DFT results

Calculations on Hf3TiSe5Te3 (P3m1) (at 2 GPa) with HISS yield a density of states N(E) averaged over approximately E_F ± 0.4 eV of 0.160 states/eV per atom.
Calculations on CaCdGe (P4/nmm) with BEEF-vdW yield a density of states N(E) averaged over approximately E_F ± 0.4 eV of 0.234 states/eV per atom.
Calculations on YTe2 (P4/nmm) with r2SCAN+SOC (remark: doubtful) yield a density of states N(E) averaged over approximately E_F ± 0.4 eV of 0.156 states/eV per atom.
With WC, we obtain for In2Ge2ScGaTe6 (C2) a density of states N(E) averaged over approximately E_F ± 0.4 eV of 0.321 states/eV per atom.
With SOGGA, we obtain for TiRu (P4/mmm) a density of states N(E) averaged over approximately E_F ± 0.4 eV of 0.276 states/eV per atom.
Calculations on Si5C (P-6m2) with MVS yield a density of states N(E) averaged over approximately E_F ± 0.4 eV of 0.092 states/eV per atom.
With rev-vdW-DF2, we obtain for Nb2TiSnS8 (P-1) (-1.5% [001] uniaxial strain) a density of states N(E) averaged over approximately E_F ± 0.4 eV of 0.436 states/eV per atom.
With HSE06+D3(BJ), we obtain for Hf2ZrTaSe2Te6 (P1) a density of states N(E) averaged over approximately E_F ± 0.4 eV of 0.304 states/eV per atom and an energy relative to the composition-weighted average of HfZrSeTe3 and HfTaSeTe3 in their Cm forms of 4.980 meV atom⁻¹.
Calculations on Mg4Mn4Si3Ge (I4mm) with PBEsol+SOC (remark: not the ground state) yield a density of states N(E) averaged over approximately E_F ± 0.4 eV of 0.567 states/eV per atom, a largest atomic spin magnetic moment of 2.049 Bohr magnetons and a largest absolute orbital contribution to an atom's magnetic moment of 0.023 Bohr magnetons.
Calculations on HgPb3Sn2Te6 (C2/m) with optB86b-vdW yield a density of states N(E) averaged over approximately E_F ± 0.4 eV of 0.298 states/eV per atom.
With MS-B86bl, we obtain for Lu2ZrP3 (I4/mmm) a density of states N(E) averaged over approximately E_F ± 0.4 eV of 0.252 states/eV per atom.
With BEEF-vdW, we obtain for Ta2NbN3 (P63/mmc) a density of states N(E) averaged over approximately E_F ± 0.4 eV of 0.282 states/eV per atom.
With DFT (PBEsol), we obtain for CoInO4 (P21/c) a density of states N(E) averaged over approximately E_F ± 0.4 eV of 0.506 states/eV per atom, a spin polarization near the Fermi level of -60.00 %, an arithmetic mean of the Voigt and Reuss shear moduli of 75.58 GPa, an E_VRH of 189.1 GPa, a largest atomic spin magnetic moment of 0.994 Bohr magnetons and a ν (Hill average) of 0.251.
Calculations on MnPt5 (P2/m) with AM05 yield a density of states N(E) averaged over approximately E_F ± 0.4 eV of 1.012 states/eV per atom, a spin polarization near the Fermi level of 21.91 % and a largest atomic spin magnetic moment of 3.742 Bohr magnetons.
Calculations on VCr3 (Immm) with r2SCAN meta-GGA yield a density of states N(E) averaged over approximately E_F ± 0.4 eV of 0.581 states/eV per atom and a largest normal-mode wavenumber at the simulation cell's Brillouin-zone center of 346.7 1/cm.
Calculations on IrCo2Ga3 (P4/mmm) with r2SCAN meta-GGA yield a density of states N(E) averaged over approximately E_F ± 0.4 eV of 0.364 states/eV per atom, a spin polarization near the Fermi level of 13.50 %, a largest normal-mode wavenumber at the simulation cell's Brillouin-zone center of 263.9 1/cm and a largest atomic spin magnetic moment of 0.765 Bohr magnetons.
Calculations on BaSr2Ca3 (P4/mmm) with r2SCAN+SOC yield a density of states N(E) averaged over approximately E_F ± 0.4 eV of 1.407 states/eV per atom.
Calculations on BaSr3Ni4Si4 (I4mm) (+2.25% biaxial strain parallel to (100)) with HSE06 hybrid DFT yield a density of states N(E) averaged over approximately E_F ± 0.4 eV of 0.533 states/eV per atom and a mean biaxial stress (tension positive) of 1.174 GPa.
With optB88-vdW, we obtain for Ta2Zr (C2/m) a density of states N(E) averaged over approximately E_F ± 0.4 eV of 1.331 states/eV per atom.
With DFT (PBEsol), we obtain for PbO2 (Pnma) a density of states N(E) averaged over approximately E_F ± 0.4 eV of 0.579 states/eV per atom.
Calculations on PdAl2 (Fm-3m) with r2SCAN meta-GGA (remark: doubtful) yield a density of states N(E) averaged over approximately E_F ± 0.4 eV of 0.318 states/eV per atom.
Calculations on ZrAu (P4/nmm) with rev-vdW-DF2 yield a density of states N(E) averaged over approximately E_F ± 0.4 eV of 0.548 states/eV per atom.
Calculations on Ca2Au2AsP (Cm) with r2SCAN meta-GGA yield a density of states N(E) averaged over approximately E_F ± 0.4 eV of 0.208 states/eV per atom, a largest normal-mode wavenumber at the simulation cell's Brillouin-zone center of 338.3 1/cm and an energy relative to the composition-weighted average of CaAuAs and CaAuP in their P-6m2 forms of -0.618 meV atom⁻¹.
With DFT (PBEsol), we obtain for Ta3AlC2 MAX phase (+0.5% [0001] uniaxial strain) a density of states N(E) averaged over approximately E_F ± 0.4 eV of 0.191 states/eV per atom, a ΔE vs. the undeformed cell of 0.345 meV atom⁻¹ and a uniaxial stress (+ tensile, − compressive) of 1.672 GPa.